Calculated properties

Within DFT-r2SCAN, LuNbS2O2 (C2) is found to have an average distance between each O atom and its closest neighbour of 1.941 Å and an average distance between each S atom and its closest neighbour of 2.430 Å. Within DFT-r2SCAN, Mg2S3O (P2_1) is found to have an average distance between each O atom and its closest neighbour of 1.756 Å and an average distance between each S atom and its closest neighbour of 1.969 Å.